A surface Hf atom (bonded to 6 O and H; 1.6 Å below the adsorbate-free surface's top heavy atom) beside the adsorbed product of the step O-SiH2(NHtBu)* + H2O → O-SiH2(OH)* + tBuNH2 (earlier: SiH2(NHtBu)2 binds at O-H and loses NHtBu as tBuNH2) on hydroxylated monoclinic HfO2(-111), with 2.3 terminal OH and 2.3 bridging OH per nm² (coverage 0.76 per nm²) was studied in r2SCAN on r2SCAN+rVV10 geometries (remark: the product may have lower forms), where its Bader charge of Hf (ground state) equals 2.61 e and its Bader charge of Hf (with the core hole, counting its charge) equals 2.73 e.